At the DFT (LDA) level, a neutral Al-on-Ag antisite defect (Al_Ag) in AgAl3Cu4 (Pmma) (32-atom cell) shows a density of states within about 0.4 eV of the Fermi level of 0.218 states/eV per atom.

According to DFT-PBEsol, As2Fe4Y (P42/mnm) has an energy of formation of -0.50 eV per atom.

According to DFT (r2SCAN), a (11-20) film of Ba2Pt (about 9 Å thick, with Pd for the outermost Pt) has a work function of 2.22 eV.

At the hybrid DFT (HSE06) level, Ti substituting for V (8-fold site) in V5B2C (I4/mcm) (10% Ti) shows a density of states within about 0.4 eV of the Fermi level of 0.359 states/eV per atom.

According to PET-OMat-S+D3(BJ) (machine-learned potential), SSb2Se2 (R3m) has an energy of formation of -0.29 eV per atom.

At the WC level, AlAsGaSb (Pmm2) shows a calculated band gap of 0.43 eV.

At the MS0 level, a Cl dopant on an O site (Cl_O) in Ba2MgMoO6 (Fm-3m) (1 in 24) (remark: doubtful: the moment doesn't fit the electron count, so bands are partly filled on this k-mesh) shows a net spin moment of the cell of 0.538 μB and a largest spin moment on one atom of 0.197 μB.

At the DFT (r2SCAN) level, a neutral vacancy on the Ge sublattice (V_Ge) (site 11 of 12) in Ge12Si3Sn (P3m1) (64-atom cell, from the pure elements) (remark: doubtful) shows a defect formation energy of 2.63 eV.

At the hybrid DFT (HSE06) level, the (100) surface of PtAgCu2 (I4/mmm) (8.0 Å film) (remark: doubtful) shows a density of states within about 0.2 eV of the Fermi level of 0.263 states/eV per atom.

At the hybrid DFT (HSE06) level, Ir substituting for Al in Ti2AlC MAX phase (P63/mmc) (1 in 8) shows a substitution energy of 0.64 eV.

According to DFT-PBEsol, Hg2MgSSeTe (Cm) has an energy of formation of -0.50 eV per atom.

According to r²SCAN-L, Sb substituting for P in CaAuP (P63/mmc) (1 in 8) has a calculated gap between filled and empty levels of 0.000 eV.

At the hybrid DFT (HSE06) level, O substituting for F (next to 1 Sn) in Rb2PbSnF6 (R3) (1 in 24) (remark: doubtful: a missing or small moment may come from starting with too little spin, or none) shows a calculated widest gap near the Fermi level of 2.058 eV and a calculated gap between filled and empty levels of 0.000 eV.

At the DFT (r2SCAN) level, AgS2Y (C2) shows a calculated band gap of 1.62 eV.

According to DFT (LDA), AgCu2Ni (R-3m) has a density of states within about 0.2 eV of the Fermi level of 0.544 states/eV per atom and a mean Fermi velocity of 5.378 10⁵ m/s.

According to r²SCAN+D3(BJ), Se3Ti (P21/m) has a calculated gap between filled and empty levels of 0.174 eV.

According to rev-vdW-DF2, a neutral Mo-on-Se antisite (site 4 of 4) in TaNb2MoSe8 (Pmm2) (24-atom cell, from the pure elements) has a defect formation energy of 3.86 eV.

According to DFT (r2SCAN), a Fe2MnNi2(1 1 0) slab (P4/mmm) (5.2 Å film) has a net moment of 2.34 μB per atom.

According to BEEF-vdW, AuCu6Ga (Amm2) has a density of states within about 0.4 eV of the Fermi level of 0.275 states/eV per atom.

According to hybrid DFT (HSE06), a La3ScZn4(1 1 0) slab (P4/mmm) (12.3 Å film) has a density of states within about 0.2 eV of the Fermi level of 0.727 states/eV per atom.

According to SevenNet-0 (machine-learned potential), AgPt2Sc4 (R-3m) has an energy of formation of -0.90 eV per atom.

At the hybrid DFT (HSE06) level, an As dopant on a S site (As_S) in CuGaMg2S4 (I-42m) (1 in 16) (remark: doubtful: the cell isn't fully relaxed) shows a calculated widest gap near the Fermi level of 1.306 eV, a calculated gap between filled and empty levels of 0.606 eV, a net spin moment of the cell of 1 μB and a largest spin moment on one atom of 0.262 μB.

At the DFT-PBEsol level, an AuPdSi2Sr(1 0 0) slab (I-4m2) (6.5 Å film) shows a surface energy of 1.10 J/m².

According to hybrid DFT (HSE06), Ge2HfO8Sn (Imm2) has a lattice constant a of 6.502 Å, a lattice constant b of 6.559 Å, a lattice constant c of 6.094 Å, a density of 7.290 g/cm³, a mean distance to the nearest neighbour of 1.904 Å and a shortest distance between two atoms of 1.857 Å.